r²SCAN run on rhombohedral Li2Cd2PSb (space group R3m, rhombohedral) (remark: without LO-TO splitting) finished: highest zone-center phonon = 310 cm-1